First-principles data

TiTa4W3 (space group Pmmm) by r²SCAN (remark: metallic, and in good metals electrons carry most of the heat) → Pugh ratio (K/G) 2.80, longitudinal acoustic velocity 4.56 km s⁻¹, transverse speed of sound 2.24 km s⁻¹, mean sound speed 2.52 km s⁻¹, θ_Debye 292 K, κ_min 0.76 W/mK